[PBEsol] CaEu2Al6Ge6 in P-31m, -4.5% biaxial strain in the (0001) plane, other dimensions held: magnetization M = 0.92 Bohr magnetons per atom